First-principles data

We ran HSE06+D3(BJ) on TaMoReSe₆ in No. 8 (+0.75% shear strain between [001] and [010]) and found that its calculated band-gap energy is 1.0 eV.

When Pb₂Cd₃SnS₆ in No. 156 is calculated with DFT-LDA, the calculated band-gap energy is 0.0 eV.